Computed values

When the ligand-exchange pathway from GaF3 + AlCl3 to GaClF2 + AlCl2F in the gas phase is calculated with CCSD(T)//ωB97X-D3(BJ) (remark: not checked against measurements), the heat of reaction ΔH at 298 K is -60.2 kJ mol⁻¹.
We ran r2SCAN+rVV10 on an inhibitor layer of butyltrihydroxysilane (bound by Si(nBu)(OH)3 → SiC4H11O3* + ½ H2) on bare W(110) surface (1.48 nm² cell) (remark: this method missed its lab check on layers' densities and losses; its electronic state is in doubt) and found that its stepwise reaction energy per added molecule for a coverage increase from 4.7 to 5.4 molecules/nm² is -1.82 eV and its stepwise reaction energy per added molecule for a coverage increase from 5.4 to 6.1 molecules/nm² is 1.09 eV.
We ran PBEsol on anatase-phase TiO2 with 1 Ba substituted for Ti and 1 O atom removed in a cell of 8 formula units (lowest arrangement found, stress-free, space group P1) (remark: not checked against measurements; the anatase cell is probably only metastable; the anatase cell is partly reconstructed; functionals give different space groups) and found that its minimum Γ-point optical phonon wavenumber (23-atom cell, without LO/TO splitting) is 45 cm^-1 and its highest zone-centre optical phonon frequency in the 23-atom cell without LO-TO splitting is 911 cm^-1.
When dissociative ionization of gaseous BCl(NH2)2 into B(NH2)2 + Cl⁺ + 2 e⁻ by electron impact is calculated with PBE0-D3(BJ)//ωB97X-D3(BJ) (remark: not checked against measurements), the 0 K thermochemical threshold energy is 18.19 eV.
We ran rev-vdW-DF2 on Cl substituting for Si at the coincidence interface of C54 TiSi2(001) with two sheets of graphene (one solute atom per 0.59 nm², matched at 1:4 surface cells, rotated by 0.1°, graphene strained by -2.8% and -3.4%, with a the shortest axis and c the longest) (remark: not checked against measurements; an idealized interface, with no sites tried inside the graphene) and found that its minimum segregation energy over all sites, relative to a substitutional site in bulk TiSi2 (negative if bound) is -2.34 eV.
When orthorhombic PdIrB (No. 43) (r2SCAN structure, axes c < a < b) is calculated with HSE06, the areal ballistic conductance for transport normal to the (111) plane is 0.436 ×10¹⁵ S/m².
We ran PBE0-D3(BJ)/SMD//B3LYP-D4 on the aqueous cleavage of the Zr-O bond of Zr(OH)3-OZr(OH)3 (a cluster model of ZrO2) by two HF (3 further explicit waters, etchant at 1 mol/L, its parts already together, a path on which the metal first binds the new group) (remark: this method missed its lab check; the change with temperature is unreliable; the metal has fewer neighbors than in many solids, so may react far more easily than its film; the metal may hold too few waters; ωB97M-V's barriers on metals are below measured ones; forms with a further bridge, which can be much lower, were left out) and found that its log₁₀(k_TST/s⁻¹) per bond (80 °C, [preassociated etchant] = 1 M) is 5.5.
We ran one-shot HSE06 on r2SCAN+rVV10 orbitals and geometries on a free-standing Hf0.5Zr0.5O2 slab (parent phase: antipolar orthorhombic Pbca, orientation: (100), cation layers: 6) (indexed on a 10.0 × 5.2 × 5.1 Å cell, Hf and Zr in alternate planes, 2×1 cell, bare) (remark: this method missed its lab check; the k-mesh can miss a band edge) and found that its ionisation potential from the bulk valence band maximum averaged over the two faces is 9.27 eV.
When a shorted capacitor of polar (Pca21) Hf0.5Zr0.5O2 (001) between Co-ended CoSi2(001) electrodes (8 cation planes thick, ordered alloy, fluorite-type CoSi2 strained to fit the film, abrupt single-domain model, polarization counted from cubic fluorite) is calculated with PBEsol on r2SCAN+rVV10 geometries (remark: the same calculation in HSE06 missed its lab check; the electrode is strained by up to 5.1%), the n-type Schottky barrier with polarisation pointing away from the interface is 1.38 eV, the electron Schottky barrier height with polarization pointing toward the interface is 2.44 eV, the hole Schottky barrier height with polarization pointing away from the interface is 2.68 eV and the hole Schottky barrier height with polarization pointing toward the interface is 1.62 eV.
We ran r2SCAN-D4//ωB97X-D3(BJ) on the reaction HfCl3(OCH2CF3)(g) + e⁻ → HfCl3⁻(g) + OCH2CF3(g) (remark: not checked against measurements) and found that its 0 K thermochemical threshold energy is 4.10 eV.
When the transition state of the gas-phase ligand exchange HfI4 + Al(CH3)3 → Hf(CH3)I3 + Al(CH3)2I (singlet path, step 2 of 2) is calculated with ωB97X-D3(BJ), the Hf–I separation for the bond that undergoes scission in the reaction is 3.04 Å, the Mayer bond index of the Hf-I bond that the reaction cleaves is 0.43, the Al–C separation for the bond that undergoes scission in the reaction is 3.33 Å, the Mayer bond index of the Al-C bond that the reaction cleaves is 0.06, the separation of the hafnium and carbon atoms between which the reaction forms a bond is 2.21 Å and the hafnium-carbon bond order from Mayer analysis for the bond that the reaction forms is 1.09.
When H bound to the Al vacancy in hexagonal AlTi2N (No. 194) (H next to 3 Ti, including the vacancy's formation, H taken from H2 gas, removed Al referred to the pure element) is calculated with r²SCAN (remark: not checked against measurements), the solution energy without ZPE correction is 2.13 eV and the zero-point-corrected energy of solution ΔE_sol is 2.21 eV.